We ran PET-OMat-S (machine-learned potential) on cubic double perovskite Cs2NaBiF6 and found that its compression modulus is 30 GPa.

We ran DFT-PBEsol on Ca3Al (space group #225) and found that its compression modulus is 28 GPa.